First-principles data

| formula | symmetry | functional | result |
|---|---|---|---|
| Nb3AlC2 | P63/mmc | r2SCAN | Nb 4d partial density of states at the Fermi level per eV per Nb atom 0.35; Al 3p partial density of states at the Fermi level per eV per Al atom 0.047; C 2p partial density of states at the Fermi level per eV per C atom 0.14 |
| Y4As2PS | P2/m, no. 10 | r2SCAN | Y 4d partial density of states at the Fermi level per eV per Y atom 0.32; As 4s partial density of states at the Fermi level per eV per As atom 0.001; As 4p partial density of states at the Fermi level per eV per As atom 0.067; P 3p partial density of states at the Fermi level per eV per P atom 0.061; S 3p partial density of states at the Fermi level per eV per S atom 0.043 |